First-principles data

r²SCAN gives hexagonal TiClF (11-20) [P6₃/mmc] (4.0-Å-thick slab) a density of states within about 0.2 eV of the Fermi level of 0.394 states/eV per atom, a spin polarisation near the Fermi level of 99.98 % and a largest spin moment on one atom of 1.577 μB.